Calculated properties

## GaN, pair made of substitutional Sn on the Ga site and substitutional Mn on the Ga site, charge +1, spin 2, about C1 symmetry, nucleus: Ga with 4 N at 1.94 to 1.95 Å, 3.18 Å from the atom with the most spin
HSE06 results
remark: the isotropic part lacks core polarization
isotropic ⁶⁹Ga hyperfine coupling a: 16.4 MHz
axial ⁶⁹Ga hyperfine coupling b (A∥ = a + 2b): 1.22 MHz

## beta-Ga2O3, pair made of substitutional Ca on the Ga site and substitutional Be on the Ga site, charge -1, spin 1/2, on the Ga site with 4 O at a mean 1.84 Å and the Ga site with 6 O at a mean 2.00 Å, about C1 symmetry, nucleus: Ga with 6 O at 1.92 to 2.08 Å, 4.0 Å from the atom with the most spin
HSE06 results
remark: the isotropic part lacks core polarization
isotropic ⁶⁹Ga hyperfine coupling a: -10.7 MHz
axial ⁶⁹Ga hyperfine coupling b (A∥ = a + 2b): 0.70 MHz

## GaAs, pair made of substitutional Te on the As site and As on the Ga site, charge 0, spin 1/2, about C3v symmetry, nucleus: Ga with 4 As at 2.45 to 2.46 Å, 8.11 Å from the atom with the most spin, mean of 6 alike
HSE06 results
remark: the isotropic part lacks core polarization
isotropic ⁶⁹Ga hyperfine coupling a: 51.3 MHz
axial ⁶⁹Ga hyperfine coupling b (A∥ = a + 2b): 1.03 MHz

## GaP, pair made of a missing Ga atom and substitutional O on the P site, charge -1, spin 1/2, about C1 symmetry, nucleus: Ga with 4 P at 2.36 to 2.41 Å, 5.58 Å from the atom with the most spin
DD-PBE0 on HSE06 geometries results
remark: the isotropic part lacks core polarization
isotropic ⁶⁹Ga hyperfine coupling a: 41.0 MHz
axial ⁶⁹Ga hyperfine coupling b (A∥ = a + 2b): 8.76 MHz